First-principles data

MgAg6Zn6 in Immm, no. 71 by r2SCAN => absorption of a small sphere in water (400 to 700 nm) 11 μm²/μm³, absorption of a small sphere in water (700 to 1350 nm) 2.9 μm²/μm³